Computed values

compound	system	functional	combined contribution of all sulfur atoms to the net spin magnetisation [electrons]	combined contribution of all silicon atoms to the net spin magnetisation [electrons]
diamond cubic Si	S<sub>Si</sub> defect, q = +1, S = 1/2, approximately T<sub>d</sub> symmetry	DD-PBE0 on HSE06 geometries	0.05	0.96